DFT results

When the (100) surface of PdPb2 in I4/mcm (13.8 Å film) is calculated with MACE-MPA-0 (machine-learned potential), the surface energy γ is 0.50 J m⁻². We ran GGA-PBEsol on rutile-type MoO2(1 1 0) (film thickness 10.4 Å) and found that its surface energy γ is 1.63 J m⁻².